{"compound": "LaGa2", "space_group": "P6/mmm", "method": "HSE06", "lowest ω_opt(Γ) (< 0 if imaginary) [cm-1]": 62.73}
{"compound": "ZnGa2S4 (zinc thiogallate)", "space_group": "P-3m1", "method": "PBEsol+D3(BJ)", "calculated bandgap energy [eV]": 0.61}
{"compound": "orthorhombic calcium zirconate", "space_group": "Pnma", "system": "+2.4% (010) biaxial strain, out-of-plane dimension fixed", "method": "HSE06", "calculated lowest direct bandgap [eV]": 5.504, "mean biaxial stress (tension positive) [GPa]": 8.790}
{"compound": "Al6C3N2", "space_group": "R-3m", "method": "r2SCAN0", "calculated bandgap energy [eV]": 1.27}
{"compound": "Sr3HgSb2O9", "space_group": "P-3m1", "method": "r2SCAN", "E_form [eV atom⁻¹]": -2.10}
{"compound": "C9H8BrNO2", "space_group": "P-1", "system": "at 6 GPa", "method": "rVV10", "remark": "doubtful", "CBM effective mass [m0]": 3.46}
{"compound": "ZrNiGa", "space_group": "P-62m", "method": "r2SCAN", "lattice parameter a [Å]": 6.848, "unit cell dimension c [Å]": 3.443, "calculated density [g/cm³]": 7.825, "mean nearest-neighbour (NN) spacing [Å]": 2.570}
{"compound": "NbAg3", "space_group": "P4/nmm", "system": "-1% uniaxial strain along [001]", "method": "r2SCAN", "strain averaged over the two transverse directions [%]": 0.316}
{"compound": "Gd3TiO", "space_group": "P-4m2", "method": "PBEsol+DMFT", "largest local d moment surviving at long times in the paramagnet [μ_B]": 0.605, "largest instantaneous d-shell moment m_inst [μ_B]": 1.754, "quasiparticle mass enhancement 1/Z": 1.306}
{"compound": "V3C", "space_group": "Cmcm", "method": "PET-OMAD-S (machine-learned potential)", "lowest ω_opt(Γ) (< 0 if imaginary) [cm-1]": 189.2}
{"compound": "TiCoPtZn", "space_group": "F-43m", "system": "in the unit cell of TiCoNiZn", "method": "HSE06", "bulk elastic modulus [GPa]": 320}
{"compound": "TaRhAuZn", "space_group": "I-4m2", "method": "LDA", "density of states N(E) averaged over approximately EF ± 0.2 eV [states/eV per atom]": 0.889, "average band velocity magnitude at EF [10⁵ m/s]": 2.460}
{"compound": "ZrIr2Pd", "space_group": "P4/mmm", "method": "LAK", "density of states N(E) averaged over approximately EF ± 0.2 eV [states/eV per atom]": 0.658, "average band velocity magnitude at EF [10⁵ m/s]": 4.691}
{"compound": "Nb3Co2Al3", "space_group": "P-62m", "method": "PET-OMat-S (machine-learned potential)", "E_form [eV atom⁻¹]": -0.27}
{"compound": "ScRuSn5", "space_group": "P4/mmm", "method": "PBEsol", "remark": "without LO-TO splitting", "top zone-centre optical mode [cm-1]": 184}
{"compound": "HfZrTiTe6", "space_group": "Cm", "system": "uniaxial strain ∥ [010]: +1%", "method": "HSE06+D3(BJ)", "density of states N(E) averaged over approximately EF ± 0.2 eV [states/eV per atom]": 0.169}